| Crystal | Space group | Case | Theory | Result |
|---|---|---|---|---|
| Ta14AuS2 (tantalum gold sulfide) | R-3 | - | r2SCAN | density of electronic states g(E) within roughly 0.4 eV on either side of the Fermi level 0.629 states/eV per atom |
| B2 MnPd | - | Cr at the Mn position, 1 out of 16 | HSE06 | density of electronic states g(E) within roughly 0.4 eV on either side of the Fermi level 0.370 states/eV per atom; spin polarisation near the Fermi level -1.36 %; M_tot per cell 0.203 μ_B; maximum atom-resolved spin moment 4.526 μ_B |
| Zr2GaB (zirconium gallium boride) | R-3m | - | HISS | density of electronic states g(E) within roughly 0.4 eV on either side of the Fermi level 0.382 states/eV per atom |
| Hf2Ta5C7 (hafnium tantalum carbide) | R-3m | - | r2SCAN-L | density of electronic states g(E) within roughly 0.4 eV on either side of the Fermi level 0.282 states/eV per atom |
| Hf3Ti4C2N5 | R3m | Zr substituting for Hf (site 2 of 3), 11.1% Zr | r2SCAN | density of electronic states g(E) within roughly 0.4 eV on either side of the Fermi level 0.328 states/eV per atom |
| L12 TiPt3 | Pm-3m | Co at the Pt position, 1 out of 24 | HSE03 | density of electronic states g(E) within roughly 0.4 eV on either side of the Fermi level 0.340 states/eV per atom |
| RuRh | P-3m1 | Pt substituting for Rh (next to 12 Rh), 25% Pt | optB88-vdW | density of electronic states g(E) within roughly 0.4 eV on either side of the Fermi level 1.211 states/eV per atom |
| Zr2PtPd5 | Pbam | neutral Pt vacancy, 32-atom cell | r2SCAN | density of electronic states g(E) within roughly 0.4 eV on either side of the Fermi level 0.461 states/eV per atom |